Task: estimate the r2SCAN+rVV10 result for TiGe2(010)/PrMg2(100).
Answer: work of separation W_sep 2.32 J/m2, shortest nearest-neighbor distance across the interface 2.64 Å and contact potential Vc 1.54 eV

Q: What does HSE06 + SOC give for the InAs/MgSe heterojunction on a (110) InAs0.625P0.375 substrate (remark: this method failed a lab check: barrier for electrons)?
A: The conduction band offset (MgSe relative to InAs) is 1.19 eV.

Q: What does HSE06 with r2SCAN's spin-orbit shift give for the 2D heterostructure GaS/SnS2?
A: The computed energy gap of SnS2 is 2.46 eV and the computed energy gap of GaS is 3.30 eV.

Q: What does r2SCAN+rVV10 give for LaRh(001)/Sb(0001)?
A: The work of separation W_sep is 1.82 J/m2, the shortest nearest-neighbor distance across the interface is 2.59 Å and the contact potential Vc is -1.19 eV.

Q: What does r2SCAN+rVV10 with HSE06 band edges give for P63/mmc TaS2(0001) on R-3 La4Ti3O12(0001) (remark: this method failed a lab check: a barrier's change between two metals on one substrate)?
A: The electron barrier height is 3.72 eV and the hole barrier height is 0.771 eV.

Task: estimate the r2SCAN+rVV10 result for BAs(110)/TeO3(01-12).
Answer: work of separation W_sep 2.75 J/m2, shortest nearest-neighbor distance across the interface 1.40 Å and interface dipole (ID) -2.96 eV

Q: What does r2SCAN+rVV10 give for the 2D heterostructure Mo0.5W0.5S2/HfSe2?
A: The binding energy per unit area is 15.6 meV/Å^2, the interlayer separation is 3.43 Å and the interfacial dipole shift is -0.00784 eV.

Task: estimate the r2SCAN meta-GGA result for the Cr/GaP(110) interface.
Answer: specific interfacial energy 1.10 J/m2

Q: What does r2SCAN+rVV10 give for CdZnTe2(100) [zincblende (110)]/InGaSb2(100) [zincblende (110)]?
A: The work of separation W_sep is 0.978 J/m2, the shortest nearest-neighbor distance across the interface is 2.61 Å and the interface dipole (ID) is 0.0760 eV.

Task: estimate the r2SCAN+rVV10 result for Ta2Si(101)/ilmenite-type CaSnO3(01-12).
Answer: shortest nearest-neighbor distance across the interface 1.88 Å and interface dipole (ID) 1.21 eV

Task: estimate the DFT (PBEsol) result for ScIr3B in Pm-3m.
Answer: E_form -0.6 eV atom⁻¹

Task: estimate the r2SCAN+rVV10 with HSE06 band edges result for monolayer phosphorene on ZrC(100) (remark: this method failed a lab check: a barrier's change between two contacts, against spectra).
Answer: electron barrier height 0.461 eV and hole barrier height 1.06 eV